We ran mBEEF on SnGe in C2/m (at 4 GPa) and found that its density of electronic states g(E) within roughly 0.2 eV on either side of the Fermi level is 0.007 states/eV per atom.
We ran HISS on Mg2AgGaTe4 in I-42m (+1.5% uniaxial strain along [001]) and found that its wavenumber of the lowest-lying optical phonon at the Brillouin zone centre (negative if imaginary) is 44.14 1/cm.